Computed values

H-terminated Si(001)-(2×1), reaction CH3(g) + H* → CH4(g) (abstraction by a radical) at a surface Si atom, computational cell spanning 2.36 nm^2 by HSE06-D3(BJ)//r2SCAN+rVV10 (remark: r2SCAN+rVV10 missed its lab check on barriers) => E<sub>a</sub> (from the adsorbed state) 0.11 eV, E(TS) − E(separated reactants) -0.05 eV, backward activation energy from the adsorbed product complex 1.41 eV, maximum rise in energy from any state to a later one on the full reaction and desorption profile 0.17 eV
hydroxylated α-cristobalite SiO<sub>2</sub>(101) surface with a single-silanol density of 4.9 OH/nm², etch step (*O)SiF3 + HF(g) + H2O(g) → *OH + H2O(g) + SiF4(g) (HF breaking the last Si-O back bond, with H2O as the proton's relay; once the site has reacted with 2 HF), in-plane supercell area: 1.63 nm2 by HSE06-D3(BJ)//r2SCAN+rVV10 (remark: r2SCAN+rVV10 missed its lab check on barriers) => intrinsic activation energy (relative to the adsorbed reactant) 1.09 eV, energy of the TS referenced to the separated reactants -0.20 eV, backward barrier from the adsorbed product state 0.77 eV, effective activation energy E<sub>a</sub>,eff (largest uphill climb from any state to a later one, desorption included) 1.26 eV
(2×1) Ge(100) with H on every dimer atom, one each, etch step (*Ge)GeF3 + F(g) → *Ge• + GeF4(g) (F• breaking the last Ge-Ge back bond; once the site has reacted with 2 HF), in-plane supercell area: 1.28 nm2 by r2SCAN+rVV10 (remark: this method missed its lab check on barriers; a barrierless path may exist; its electronic state is in doubt; semilocal DFT tends to lower or remove radicals' barriers) => forward activation energy, relative to the initial state (IS) 0.36 eV, energy of the TS referenced to the separated reactants -2.86 eV, backward barrier from the adsorbed product state 0.10 eV, effective activation energy E<sub>a</sub>,eff (largest uphill climb from any state to a later one, desorption included) 0.65 eV